First-principles data

CaWO4 (I41/a), (001) surface, ending in 2 O over CaW, from the bulk band edges by DFT-r2SCAN → ionization energy 7.93 eV